We ran r2SCAN on a neutral Mo vacancy (site 2 of 2) in TiMo2TaS8 (Pmm2) (24-atom cell, from the pure elements) (remark: doubtful: it includes the strain energy of another functional's geometry) and found that its defect formation energy is 5.6 eV.

When Ga3AsSb2 (010) (Imm2) (19.3 Å slab) is calculated with PBEsol+D3(BJ) (remark: doubtful: it includes the strain energy of another functional's geometry), the surface energy is 0.8 J/m².